Simulation summary

According to r2SCAN+D3(BJ), Li substituting for Ti in TiZrSe₄ [P2/m] (1-in-4 replacement) has an energy of substitution of 3.54 eV. At the PET-OMat-S (machine-learned potential) level, Cd substituting for Au in AuCu2SbS4 [I-42m] (1 in 4) shows an energy of substitution of -1.12 eV.